Simulation summary

At the rev-vdW-DF2 level, the cyclic surface species cyclo[CH(SiCl$_{2}$)CHCHCHCH] on the mixed silicon/titanium-terminated Ti$_{5}$Si$_{3}$(0001) face (remark: the program warned about an electronic state; some starts fell apart, so it may be short-lived) shows a d$_{min}$(Cl–Ti), adsorbate Cl to surface Ti of 2.39 Å, a d$_{min}$(Si–Ti), adsorbate Si to surface Ti of 2.42 Å, a shortest bond from adsorbate Si to surface Si of 2.72 Å, a d$_{min}$(C–Si), adsorbate C to surface Si of 2.15 Å, a d$_{min}$(C–Ti), adsorbate C to surface Ti of 2.31 Å and a max. Cl-Si bond length (adsorbate) of 2.56 Å.